DFT results

Compound & System & Functional & Remark & Energy relative to the polar Pca21 film [meV per formula unit] \\
\hline
Sr-doped antipolar orthorhombic Pbca Hf$_{0.5}$Zr$_{0.5}$O$_2$ with 3.12% Sr on the cation sites and 1.56% charge-compensating O vacancies on the O sites & in-plane lattice fixed to the polar phase's (111) plane at +1% biaxial strain, most stable orientation of this phase, one Zr$_{16}$Hf$_{15}$SrO$_{63}$ special quasirandom structure & r²SCAN+rVV10 & not checked against measurements & -10.7 \\
Ce-doped tetragonal ZrO$_2$ (P42/nmc) with 12.5% of the cation sites substituted & in-plane lattice fixed to the polar phase's (111) plane at +2% biaxial strain, most stable orientation of this phase, one Zr$_{28}$Ce$_4$O$_{64}$ special quasirandom structure & LDA & the same calculation in r2SCAN+rVV10 missed its lab check; the tetragonal cell is distorted, and is tetragonal only on average & -10.2 \\
Ba-doped antipolar orthorhombic Pbca HfO$_2$ with 6.25% Ba on the cation sites and 3.12% charge-compensating O vacancies on the O sites & in-plane lattice fixed to the polar phase's (001) plane at -2% biaxial strain, most stable orientation of this phase, one Hf$_{30}$Ba$_2$O$_{62}$ special quasirandom structure & r2SCAN & not checked against measurements & -52.1 \\
tetragonal P42/nmc Hf$_{0.5}$Zr$_{0.5}$O$_2$ with Ba substituting 3.12% of the cation sites and charge-compensating vacancies on 1.56% of the O sites & in-plane lattice fixed to the polar phase's (001) plane at 0% biaxial strain, most stable orientation of this phase, one Zr$_{16}$Hf$_{15}$BaO$_{63}$ special quasirandom structure & HSE06 on r²SCAN+rVV10 geometries & the same calculation in r2SCAN+rVV10 missed its lab check; the tetragonal cell is distorted, and is tetragonal only on average & 55.0 \\
ZrO$_2$:Be (Pca2₁, 3.12% cation-site substitution, 1.56% of O sites vacant for charge balance) & in-plane lattice fixed to the polar phase's (111) plane at 0% biaxial strain, most stable orientation of this phase, one Zr$_{31}$BeO$_{63}$ special quasirandom structure & PBEsol & not checked against measurements & -0.1 \\
tetragonal (P42/nmc) Hf0.5Zr0.5O2 with Gd on 6.25% of the cation sites and compensating vacancies on 1.56% of the O sites & clamped to the polar phase's (001) plane at +2% biaxial strain, in its own lowest orientation, one quasi-random Hf15Zr15Gd2O63 cell & HSE06 on r²SCAN+rVV10 geometries & the same calculation in r2SCAN+rVV10 missed its lab check; the tetragonal cell is distorted, and is tetragonal only on average & -48.9 \\
monoclinic (P21/c) ZrO2 with Al on 6.25% of the cation sites and Ta on 6.25% of the cation sites & clamped to the polar phase's (001) plane at -2% biaxial strain, in its own lowest orientation, one quasi-random Zr28Al2Ta2O64 cell & PBEsol & not checked against measurements & -45.8 \\
tetragonal (P42/nmc) HfO2 with Y on 6.25% of the cation sites and compensating vacancies on 1.56% of the O sites & clamped to the polar phase's (001) plane at +1% biaxial strain, in its own lowest orientation, one quasi-random Hf30Y2O63 cell & r2SCAN & the same calculation in r2SCAN+rVV10 missed its lab check; the tetragonal cell is distorted, and is tetragonal only on average & 29.2 \\